- Ir2InO6 (P-31m), neutral N interstitial, 27-atom cell: DFT (PBEsol) density of states within about 0.4 eV of the Fermi energy 0.508 states/eV per atom, spin polarisation near the Fermi level -2.44 %, net spin magnetic moment per cell 0.785 μ_B, maximum site-projected spin moment 0.127 μ_B
- MgRuIn2 (Cmcm), Fe replacing Ru, 1 in 6: DFT (PBEsol) density of states within about 0.4 eV of the Fermi energy 0.573 states/eV per atom, spin polarisation near the Fermi level -9.56 %, net spin magnetic moment per cell 2.657 μ_B, maximum site-projected spin moment 2.525 μ_B
- MgAgZn2 (I-4m2), neutral antisite Zn on the Ag sublattice, 32-atom cell: r2SCAN+SOC density of states within about 0.4 eV of the Fermi energy 0.254 states/eV per atom
- Ni6GaAl5 (Cmmm): DFT-LDA density of states within about 0.4 eV of the Fermi energy 0.446 states/eV per atom
- Zr6AuSn (Pm-3): optB88-vdW density of states within about 0.4 eV of the Fermi energy 0.882 states/eV per atom
- Zn2Al2InMnS8 (C2/m): BLYP density of states within about 0.4 eV of the Fermi energy 0.178 states/eV per atom, spin polarisation near the Fermi level 29.16 %, maximum site-projected spin moment 3.633 μ_B
- LaAu2Ge2 (I4/mmm): r2SCAN+rVV10 density of states within about 0.4 eV of the Fermi energy 0.270 states/eV per atom
- Ti4Co7Ge6 (Im-3m), As replacing Ge, 1 in 12: DFT-LDA density of states within about 0.4 eV of the Fermi energy 0.822 states/eV per atom
- Ti2GaN (P6_3/mmc), Sn replacing Ga, 1 in 8: r2SCAN+rVV10 density of states within about 0.4 eV of the Fermi energy 0.421 states/eV per atom
- Hf5SnSb2 (C2/c), In substituting for Sn, 1 in 4: r2SCAN+D3(BJ)-ATM density of states within about 0.4 eV of the Fermi energy 0.628 states/eV per atom
- TaNb2VN4 (P-6m2): DFT-LDA (remark: doubtful: the average over energy may be far from the value at the Fermi level itself, and can even change the other way) density of states within about 0.4 eV of the Fermi energy 0.192 states/eV per atom
- MoNi5 (F-43m): vdW-DF3-opt1 density of states within about 0.4 eV of the Fermi energy 0.994 states/eV per atom
- Cu2RhSe4 (P2/m), neutral Se vacancy (next to 2 Cu and 2 Rh), 28-atom cell: r2SCAN meta-GGA density of states within about 0.4 eV of the Fermi energy 0.411 states/eV per atom
- Ba2WInO6 (Fm-3m): DFT (PBEsol) density of states within about 0.4 eV of the Fermi energy 0.566 states/eV per atom
- Ca2Pt4AgGa3 (P-4m2), Al replacing Ga (5-fold site), 1 in 12: DFT-LDA density of states within about 0.4 eV of the Fermi energy 0.367 states/eV per atom
- Ti3GaN2 (P63/mmc), C substituting for N, 1 in 16: r2SCAN meta-GGA density of states within about 0.4 eV of the Fermi energy 0.464 states/eV per atom
- Ti3PdAl2 (Cmmm), Au replacing Pd, 1 in 6: HSE06 hybrid DFT density of states within about 0.4 eV of the Fermi energy 0.693 states/eV per atom
- Si4C3Ge (Pmn2_1), neutral Ge vacancy, 32-atom cell: DFT (PBEsol) density of states within about 0.4 eV of the Fermi energy 0.122 states/eV per atom
- Sr2PtPd3Ga4 (P-4m2): r2SCAN+SOC density of states within about 0.4 eV of the Fermi energy 0.482 states/eV per atom
- Ta2Ge (Pnma): HSEsol density of states within about 0.4 eV of the Fermi energy 0.306 states/eV per atom
- Sr5Ag3 (Fmmm), neutral Ag self-interstitial, 32-atom cell: r2SCAN+D3(BJ) density of states within about 0.4 eV of the Fermi energy 0.662 states/eV per atom
- purple plague (gold dialuminide), Si replacing Al, 1 in 16: TM density of states within about 0.4 eV of the Fermi energy 0.276 states/eV per atom
- Rh2Cu (P-3m1), neutral Cu-on-Rh antisite, 27-atom cell: r2SCAN+D3(BJ) density of states within about 0.4 eV of the Fermi energy 1.127 states/eV per atom
- D019 titanium trialuminide, neutral antisite Ti on the Al sublattice, 48-atom cell: optB88-vdW density of states within about 0.4 eV of the Fermi energy 0.585 states/eV per atom